Computed values

At the r2SCAN+rVV10 level, a surface Zn atom (bonded to 3 O, and to Cl of the adsorbate; 0.1 Å above the adsorbate-free surface's top heavy atom; one of 3 alike) beside reacted MoO2Cl2 (split into ClMoO2 (on O and Zn) and Cl (on Zn)) on pristine (10-10)-oriented slab of wurtzite-phase ZnO (adsorption density 0.75 nm⁻²) (remark: other products may be lower) shows a shortest Zn-O bond distance of 1.95 angstrom, a longest Zn–O bond of 2.01 angstrom and a substrate–adsorbate bond distance d(Zn–Cl) of 2.33 angstrom. According to r2SCAN molecular dynamics, one impact of a neutral 25 eV He atom on uncovered W(100) substrate (incidence along the surface normal, impact parameters of 1.81 Å and 1.89 Å with respect to two first-layer W atoms, surface temperature 0 K, depth counted downward from the top host atom) (remark: the total energy wasn't well conserved; one trajectory, not a mean) has a slab kinetic energy at 169.1 fs of 9.06 eV, a slab kinetic energy at 214.8 fs of 6.77 eV and a slab kinetic energy at 508.8 fs of 4.23 eV. At the level of a mean-field microkinetic model on rev-vdW-DF2 (worse than guessing on published processes), thermal ALD of CuAl2 on Al-terminated θ-CuAl2(001) from [Cu(Me-amd)]2, then Al(CH3)3, then H2 (doses: 10 Pa for 2 s then 100 Pa for 10 s then 100 Pa for 10 s, with 5 s purges, Me-amd: N,N'-dimethylacetamidinate) (remark: this model missed its lab check; growth from the precursor alone may be false; the precursor already loosens a ligand as it lands; the model has no sink for the precursor's carbon, so any that stays limits growth; saturation is unsure, as dense layers rebuild the surface; no growth of CuAl2, with solid AlN favoured; that may be false, as this functional puts deposition too far uphill) shows a net number of Al atoms deposited per unit area per cycle at 100 °C of 0.00 atoms/nm² and a net number of Cu atoms deposited per unit area per cycle at 100 °C of 0.00 atoms/nm². According to PBEsol on r2SCAN geometries, dissolved Ge in Nb2N (P-31m) (rich limits set by the pure elements or spontaneous vacancies, ignoring other compounds) (remark: not checked against measurements; a lower, disordered structure isn't counted; this route is in doubt) has a Nb-rich equilibrium activation enthalpy of interstitial diffusion, with its most stable site as the zero of energy of 3.55 eV and a N-rich equilibrium activation enthalpy of interstitial diffusion, with its most stable site as the zero of energy of 4.75 eV. At the r2SCAN on HSE06 geometries level, Ru on Si's site in 3C-SiC (F-43m) (3C polytype, charge +1, spin 1/2, about D2d symmetry, nucleus: Si with 4 C at 1.88 to 1.90 Å, 3.12 Å from the atom with the most spin, mean of 8 alike) (remark: the isotropic part lacks core polarization) shows an isotropic hyperfine constant a(²⁹Si) of -6.10 MHz and an anisotropic part b of the silicon-29 hyperfine interaction (where A∥ = a + 2b) of -1.21 MHz. According to CCSD(T)//ωB97X-D3(BJ), the homogeneous gas-phase protolytic reaction between TaF3I2 and HI producing TaF2I3 and HF (remark: the same calculation in ωB97M-V missed its lab check on transition metals' reaction enthalpies) has a reaction enthalpy ΔH_r (298 K) of 31.4 kJ mol⁻¹. At the DFT-r2SCAN level, the 12 O atoms (those within 4 Å of the defect) at interstitial H (charge -1; as H on metal; nearest metals In at 1.8 Å, Zn at 2.0 Å, In at 2.6 Å, Ga at 3.0 Å and Ga at 3.2 Å) in amorphous In-Ga-Zn oxide (In:Ga:Zn = 4:1:1) (remark: not checked against measurements; a learned potential made the glass; usually not the lowest form at this charge; without the cell's charged background, about 0.2 eV higher per unit of positive charge) shows an initial-state ⟨E_B(defect) − E_B(no defect)⟩ for the O 1s level of the same atoms of 0.04 eV. According to LAK on r2SCAN geometries, an O atom (bonded to 1 Ga and 3 Zn; 3.63 Å from the defect) at interstitial H (charge -1; as H on metal; nearest metals Zn at 1.7 Å, Ga at 1.8 Å, Zn at 2.6 Å, Ga at 2.7 Å and Zn at 2.7 Å) in amorphous gallium-zinc oxide (1:1 Ga:Zn) (remark: such values missed their lab check; a learned potential made the glass; usually not the lowest form at this charge) has a ¹⁷O quadrupolar coupling constant C_Q of -3.55 MHz. At the optB86b-vdW on r2SCAN geometries level, W interstitial migration in Ta5N6 (P63/mcm, #193) (remark: not checked against measurements; a lower path may be missing; may be a little too low, as the path may rely on the cell's periodic images) shows an E_m in the (001) plane of 4.04 eV, an upper limit on the migration energy for diffusion in all three dimensions of 6.13 eV and a highest saddle-point energy along the W diffusion path relative to bulk W of 7.28 eV. According to r2SCAN+rVV10, a single hydrogen atom on a suspended single-layer 1H-WS2 membrane with one sulfur atom missing from its upper side (remark: r2SCAN+rVV10 missed the one such barrier measured) has an energy relative to an adatom on the pristine sheet, at the transition state for passing through of 0.30 eV. At the r2SCAN+rVV10 on rev-vdW-DF2 geometries level, an ordered monolayer of the carboxylic acid C7HF5O2 (R-COOH → RCOO* + ½ H2, R = pentafluorophenyl) on Ru(0001) (clean surface) (molecular coverage 2.65 nm⁻², 1 per periodic cell) (remark: this kind of calculation missed its lab check; such changes were mostly too negative) shows an overlayer-induced change in work function ΔW of -0.14 eV. At the RPBE molecular dynamics level, one impact of a neutral 25 eV F atom on bare Cu(111) (incident along the normal, on a line that passes 0.71 Å from Cu at the top and 1.90 Å from Cu at the top, slab at 0 K) (remark: not checked against measurements; one trajectory, not a mean) shows a maximum depth d_max of F below the topmost host atom (negative above it) of -0.52 angstrom and an E_recoil,max (slab atoms) of 10.07 eV. At the rev-vdW-DF2 level, an ordered monolayer of the carboxylic acid C7H6O2 (R-COOH → RCOO* + ½ H2, R = phenyl) on bare Ta(110) (5.21 molecules per nm², 2 per cell) (remark: this kind of calculation missed its lab check; a carboxylate has bent over, and binds through its carbon too) shows a ML thickness (top atom of uncoated substrate to top atom of film, leaving out H) of 6.0 angstrom. At the HSE06 (partly with r2SCAN force constants) + T-matrix and Boltzmann transport level, a Pb atom occupying a Ga lattice site in ZnInGaO4 (indium gallium zinc oxide) (R3m, #160) (ordered model, q = +1, n_def = 1×10²⁰ cm⁻³, without phonon-carrier scattering) (remark: the same calculation in r2SCAN missed its lab check on dopants that give free carriers; the real, disordered material conducts heat much less well) shows an average mass-only phonon-defect scattering rate at 0.5 THz of 0.022 ns⁻¹, an average mass-only phonon-defect scattering rate at 1 THz of 0.41 ns⁻¹, an average mass-only phonon-defect scattering rate at 1.5 THz of 3.0 ns⁻¹, an average mass-only phonon-defect scattering rate at 2 THz of 11 ns⁻¹, an average mass-only phonon-defect scattering rate at 3 THz of 21 ns⁻¹ and an average mass-only phonon-defect scattering rate at 4 THz of 44 ns⁻¹. According to HSE06+D3(BJ)//r2SCAN+rVV10, Ir4 on F-terminated α-Al2O3(0001) (bridging F density 15.3 nm⁻²) (lowest total energy among the structures sampled, no cluster-surface reaction) (remark: the same calculation in r2SCAN+rVV10 missed its lab check) has an energy gain per atom on clustering of isolated adatoms (positive if clustering is favorable) of 2.70 eV, a mean adsorption energy per atom relative to free atoms (positive = exothermic) of 3.05 eV and an energy to split into supported clusters of 2 and 2 atoms of 4.27 eV. According to r2SCAN-D4/SMD//B3LYP-D4 with no outer waters, the ligand-exchange equilibrium [Sb(C2H3O2)(OH)2(H2O)] + C2H4O2 ⇌ [Sb(C2H3O2)2(OH)(H2O)] + H2O in water (ligand, in any protonation state: acetate) (remark: not checked against measurements, and ωB97M-V/SMD's mean absolute error on binding constants is 9.3 log units) has a common logarithm of the reaction equilibrium constant at 25 °C of -1.5.